Simulation summary

Formula  Space group  System  Functional  Remark  Result
the N-terminated rock-salt TiN(111) / MnP-type NiSi(010) junction  -  listed from the bottom up, matched at 15:4 surface cells, strained by up to 3%, each crystal's close-packed rows turned from the last one's by 6°  LAK + Landauer transport  the same calculation in r2SCAN missed its lab check on sharp joins of pure metals; an idealized interface  specific resistance 2.90 fΩ m²; mean electron reflection probability (incident from the lower TiN) 81.6 %; mean electron reflection probability (incident from the upper NiSi) 57.9 %; Landauer conductance per area 0.2405 ×10¹⁵ S/m²
melt-quenched amorphous InGaZnO4 (quench rate 270 K/ps)  -  O atom (bonded to 2 Ga and 1 Zn at 1.82 to 1.99 Å), quenched, defect-free, sample ID 4  r²SCAN  such values missed their lab check; a learned potential made the glass  quadrupole coupling C_Q of ¹⁷O 5.49 MHz; field-gradient asymmetry η 0.34
Zr-doped Cu(111)/bilayer graphene coincidence interface  -  interfacial area of 0.66 nm² per solute, 12:13 surface-cell matching, rotated 16.1°, strains of -1.5% and -1.5% applied to the graphene  r²SCAN+rVV10  not checked against measurements; an idealized interface, with no sites tried inside the graphene  free-surface segregation energy from a substitutional site in bulk Cu (negative if bound) (solute on the graphene fracture surface) 3.78 eV
bare Cu(111) surface  -  tetrakis(dimethylamido)hafnium adsorbed on a full inhibitor layer of methanesulfonic acid (bound by MeSO3H → CH3SO3* + ½ H2; 5.4 per nm²), 1.48 nm² slab cell, gas phase at 10 Pa  transition-state theory on r²SCAN+rVV10  not checked against measurements; the reference layer relaxed to a lower form; with estimated vibrations  log10 of the equilibrium fractional coverage by the intact molecule, ignoring reactions (250 °C) -9.9
dissociative (e,2e) reaction of gas-phase MoO2ClBr leading to neutral MoO2Br and the Cl⁺ ion  -  -  B2GP-PLYP-D3(BJ)//ωB97X-D3(BJ)  not checked against measurements  thermochemical threshold energy at 0 K 17.26 eV
reaction Ti(CH3CH(CH3)O)3* → Ti(CH3CH(CH3)O)2* + CH3CH(CH3)O* on Al-terminated γ-TiAl(110)  -  -  harmonic transition-state theory on optB88-vdW//rev-vdW-DF2  the same calculation in rev-vdW-DF2 missed its lab check on barriers; the program warned about an electronic state  log10 of the forward rate constant in s⁻¹ (200 °C) 2.7; log10 of the forward rate constant in s⁻¹ (300 °C) 4.3; log10 of the forward rate constant in s⁻¹ (400 °C) 5.5; log10 of the backward rate constant in s⁻¹ (300 °C, per site at unit coverages) 8.8
4H-carborundum  -  (P_C + O_i) complex, 4H polytype, charge state -1, point group Cs  RPBE at r²SCAN's lattice  the structure may be metastable in r2SCAN  bond length O-Si (the shortest at the defect) 1.662 Å
amorphous Al2O3 with 7.2 OH/nm²  -  reaction Mo(CO)6 → Mo(CO)5* + CO at a full inhibitor layer of isopropanol (bound by iPrOH + OH* → C3H7O* + H2O; 3.6 per nm²), less one molecule per cell,, 1.11 nm² slab cell, gas phase at 10 Pa  transition-state theory on r²SCAN+rVV10  not checked against measurements; one patch of a glass that a learned potential made; the slab has a lower form; with estimated vibrations  log10 of the net rate per site in s⁻¹, ignoring competing reactions (150 °C) -12.2; log10 of the net rate per site in s⁻¹, ignoring competing reactions (250 °C) -9.9; log10 of the net rate per site in s⁻¹, ignoring competing reactions (350 °C) -8.3
TiIrSi  Pnma  relaxed using the r2SCAN functional, b the shortest axis and c the longest  PBEsol + Boltzmann transport with a constant mean free path  the same calculation in r2SCAN missed its lab check  apparent carrier density from the size of the mean Hall coefficient at 295 K 18.6 ×10²² cm⁻³; Hall mobility at 295 K per nm of mean free path 0.192 cm²/(V s)
gas-phase dissociative ionization e⁻ + tBu-amd → (CH3)2CNC(CH3)NC(CH3)3⁺ + CH3 + 2 e⁻  -  parent molecule: the neutral radical of the N,N'-di-tert-butylacetamidinato ligand  r²SCAN-D4//ωB97X-D3(BJ)  not checked against measurements  thermochemical threshold energy at 0 K 7.97 eV
Si4O5N2 on Si(001)  -  Si dangling bond (backed by three Si, a centre of the Pb family) near the interface, 0.9 Å into the Si from interface 1  HSE06  one site in one model; this method failed its lab check  effective correlation energy U (charge 0) 1.23 eV
CH2CHCCH* -> CHCHCCH* + H* on IrSi(011) with Si termination, in the b < a < c setting  -  -  rev-vdW-DF2  not checked against measurements  reaction energy (each species adsorbed separately) 0.11 eV
sublimation Sb2Cl10(s) → Sb2Cl10(g) (SMILES [Cl][Sb-]1([Cl])([Cl])([Cl])[Cl+][Sb-]([Cl])([Cl])([Cl])([Cl])[Cl+]1)  -  P21/c molecular crystal with 4 formula units in the primitive unit cell  PBE0-D4//rev-vdW-DF2  the same calculation in rev-vdW-DF2 missed its lab check on differences between like compounds  static sublimation energy (no vibrations) 115.1 kJ/mol; sublimation enthalpy at 298 K 110.1 kJ/mol; D4 dispersion part of the static sublimation energy 139.9 kJ/mol
nickel monogermanide (NiGe)  Pnma  [010](101) slip, slip between adjacent atomic layers 1.47 Å apart, cell setting with b < a < c  RPBE on r²SCAN geometries  not checked against measurements  unstable stacking fault energy (relaxed only along the normal) 1045 mJ/m²
the gas-phase dissociative ionization e⁻ + IrClBr2 → IrBr2⁺ + Cl + 2 e⁻  -  -  r²SCAN-D4//ωB97X-D3(BJ)  not checked against measurements; a ground state's spin is unsure  thermochemical threshold energy at 0 K 12.18 eV
a-In–Ga–Zn–O with cation ratio In:Ga:Zn = 4:1:1  -  O atom (neighbours Ga at 1.82 Å (which has 4 O), Zn at 1.85 Å (4 O), In at 2.22 Å (4 O); 3.37 Å from the defect) at an O vacancy (charge 0; the missing O was bonded to 3 In and 1 Ga; nearest metals Ga at 1.5 Å, In at 1.8 Å, In at 2.3 Å, In at 2.8 Å and In at 3.8 Å)  LAK with a full core hole on r²SCAN geometries  such values missed their lab check; a learned potential made the glass  shift of the onset of the O K-edge absorption (relative to the same atom without the defect) -0.22 eV; shift of the centroid of the O K-edge absorption (relative to the same atom without the defect) 0.08 eV
gaseous Ag(C5Me5)  -  -  PBE0-D3(BJ)  -  dipole moment 2.31 D; HOMO energy -5.07 eV; theoretical HOMO-LUMO gap 2.79 eV; zero-point energy 577.9 kJ/mol; standard entropy at 298 K 491 J/(mol K); harmonic wavenumber of the strongest infrared band 3021 cm-1
Dy2O3  Ia-3  C on O's site  HSE06  -  distance from the C atom to its nearest neighbour, Dy (charge -2) 2.22 Å; displacement of the C atom from the lattice site (charge -2) 0.11 Å
gas-phase reaction of Ir(CH2CHCH2)(CO)3 with Si2H6 giving the oxidative-addition product Ir(CH2CHCH2)(SiH3)2(CO)3  -  -  transition-state theory with Eckart tunneling on PBE0-D3(BJ)//ωB97X-D3(BJ)  the same calculation in ωB97M-V missed its lab check on rates; part of the path wasn't followed, so the barrier may be higher; may be far slower at low pressure  log10 of the rate constant in cm³ molecule⁻¹ s⁻¹ (100 °C, high-pressure limit) -23.4; log10 of the rate constant in cm³ molecule⁻¹ s⁻¹ (200 °C, high-pressure limit) -21.5; log10 of the rate constant in cm³ molecule⁻¹ s⁻¹ (300 °C, high-pressure limit) -20.3; log10 of the rate constant in cm³ molecule⁻¹ s⁻¹ (400 °C, high-pressure limit) -19.4
gaseous TiCl4  -  partial pressure 10 Pa in 100 Pa of N2  unimolecular rate theory on PBE0-D3(BJ)  the same calculation in ωB97M-V missed its lab check on main-group rates  log10 of an upper bound on the total one-step unimolecular decomposition rate in s⁻¹ (100 °C) -34.4; log10 of an upper bound on the total one-step unimolecular decomposition rate in s⁻¹ (200 °C) -23.9; log10 of an upper bound on the total one-step unimolecular decomposition rate in s⁻¹ (300 °C) -17.2; log10 of an upper bound on the total one-step unimolecular decomposition rate in s⁻¹ (400 °C) -12.6
bare W(110) surface  -  reaction Ru(EtCp)2 → C14H17Ru* + H* (by C-H scission; Ru(EtCp)2 = bis(ethylcyclopentadienyl)ruthenium) at a full inhibitor layer of acetylacetone (enol) (bound by Hacac → C5H7O2* + ½ H2; 2.7 per nm²), A = 1.48 nm² per cell  rev-vdW-DF2//r²SCAN+rVV10  not checked against measurements  reaction energy (from the separated reactants to the adsorbed products) 0.88 eV
gas-phase reaction SnH3I → SnH2I + H  -  -  ωB97M-V//PBE0-D3(BJ)  -  bond dissociation enthalpy at 298 K 304.9 kJ/mol; Gibbs energy of reaction at 298 K and 1 bar 268 kJ/mol; Gibbs energy of reaction at 500 K and 1 bar 242 kJ/mol; Gibbs energy of reaction at 700 K and 1 bar 215 kJ/mol
gas-phase dissociative ionization e⁻ + BCl3(NHMe2) → BCl2(NHMe2)⁺ + Cl + 2 e⁻  -  -  B2GP-PLYP-D3(BJ)//ωB97X-D3(BJ)  not checked against measurements  thermochemical threshold energy at 0 K 10.08 eV
an isolated pair of neutral F and Sc atoms  -  lowest electronic state found, head-on collision, by centre-of-mass energy  scalar-relativistic PBE0  not checked against measurements  distance of closest approach (at 1 eV) 1.309 Å; distance of closest approach (at 3 eV) 1.266 Å; distance of closest approach (at 10 eV) 1.160 Å; distance of closest approach (at 30 eV) 0.987 Å; distance of closest approach (at 100 eV) 0.759 Å; distance of closest approach (at 300 eV) 0.572 Å